First-principles data

Calculations on a vacuum-separated ZrO2 (110) slab containing 6 cation planes and constructed from the nonpolar orthorhombic structure (space group Pbcn) (indexed on a 5.0 × 5.6 × 5.2 Å cell, bare, held to its symmetry) with r²SCAN+rVV10 (remark: not checked against measurements; the Pbcn crystal isn't quite a minimum; keeps its phase only while its symmetry is held) yield a mean cation q_Bader (cation layer 1 from the surface, two-face average) of 2.64 e, a mean cation q_Bader (cation layer 2 from the surface, two-face average) of 2.69 e and a mean cation q_Bader (cation layer 3 from the surface, two-face average) of 2.69 e.
With r²SCAN+rVV10, we obtain for a substrate-free (10-11) slab of 6 cation planes cut from hexagonal La2O3 (space group P-3m1) (indexed on a 3.9 × 3.9 × 6.1 Å cell, 2×1 cell, with 3 H2O taken up on each face per 55 Å² cell) (remark: not checked against measurements) a mean cation q_Bader (cation layer 1 from the surface, two-face average) of 2.14 e, a mean cation q_Bader (cation layer 2 from the surface, two-face average) of 2.09 e and a mean cation q_Bader (cation layer 3 from the surface, two-face average) of 2.08 e.
With r²SCAN+rVV10, we obtain for a vacuum-separated Hf0.5Zr0.5O2 (111) slab containing 5 cation planes and constructed from the nonpolar orthorhombic structure (space group Pbcn) (indexed on a 4.9 × 5.7 × 5.2 Å cell, Hf and Zr in alternate planes, at -1.5% biaxial strain, bare) (remark: not checked against measurements; it may have no barrier to the lower form; only metastable) an average Bader charge per cation in cation layer 1 from the P+ surface of 2.63 e, an average Bader charge per cation in cation layer 2 from the P+ surface of 2.67 e, an average Bader charge per cation in cation layer 3 from the P+ surface of 2.67 e, an average Bader charge per cation in cation layer 4 from the P+ surface of 2.67 e and an average Bader charge per cation in cation layer 5 from the P+ surface of 2.61 e.
With r²SCAN+rVV10, we obtain for a freestanding (0001)-oriented film of wurtzite ZnO (P63mc, 6 cation layers thick) (2×2 cell, with 3 × (F⁻ added on the positive face and H⁺ added on the negative face) per 36 Å² cell) (remark: not checked against measurements) an average Bader charge per cation in cation layer 1 from the P+ surface of 1.39 e, an average Bader charge per cation in cation layer 2 from the P+ surface of 1.27 e, an average Bader charge per cation in cation layer 3 from the P+ surface of 1.26 e, an average Bader charge per cation in cation layer 4 from the P+ surface of 1.26 e, an average Bader charge per cation in cation layer 5 from the P+ surface of 1.25 e and an average Bader charge per cation in cation layer 6 from the P+ surface of 1.24 e.